Calculated properties

With r2SCAN, we obtain for barium gallate (space group Cmc2_1) a mean Bader charge (Ba) of 1.64 e, a mean Bader charge (Ga) of 1.91 e and a mean Bader charge (O) of -1.36 e.
With r2SCAN, we obtain for YTiSi (space group P4/nmm) a log moment slope with log volume of 0.49 and a hydrostatic bulk modulus of 93.5 GPa.
With r2SCAN, we obtain for MgRu2B2 (space group P4/mbm) an interband ε2 (3 eV) of 8.7 and an interband ε2 (5 eV) of 7.8.
With r2SCAN+rVV10, we obtain for AgBi2InSe5 (space group Cmc21) a mean Bader basin volume (Ag) of 22.5 Å³, a mean Bader basin volume (Bi) of 26.2 Å³, a mean Bader basin volume (In) of 17.6 Å³ and a mean Bader basin volume (Se) of 30.4 Å³.
With r2SCAN+rVV10, we obtain for AuScTe2 (space group P2_1/c) a bulk over shear modulus of 2.10, a longitudinal sound speed of 2.42 km/s, a transverse sound speed of 1.31 km/s, a mean sound speed of 1.46 km/s, a Debye temperature of 143 K and a minimum lattice thermal conductivity of 0.30 W/(m K).
Calculations on Au2Zn3Sn2 (space group P6_3/mmc) with r2SCAN yield an electrons per atom (filled shells, Sn 5p) of 3.0 and a band centre from the Fermi level (filled shells, Sn 5p) of -3.72 eV.
Calculations on MgAlGe (space group Pnma) with r2SCAN yield a plasma frequency of 5.53 eV, a rms Fermi velocity of 9.58 ×10⁵ m/s, a resistivity times mean free path of 16.1 ×10⁻¹⁶ Ω m², a lowest plasma frequency of 3.09 eV, a highest plasma frequency of 6.62 eV and a resistivity times mean free path along best axis of 11.3 ×10⁻¹⁶ Ω m².
Calculations on NbV2Mo (space group Pmma) with r2SCAN yield a states at the Fermi level of 1.02 per eV per atom.